DFT results

[r2SCAN+rVV10] free-standing wz-GaN(0001) (bulk space group P6_3mc, thickness of 6 cation layers), (2×2) surface cell, OH⁻ on the positive face and H⁺ on the negative face, 2 of each added per 35 Å² (remark: not checked against measurements): avg. O bond length (O CN = 4, positive polar face) = 1.99 angstrom, average Bader charge of O_4c on the P+ surface = -1.33 e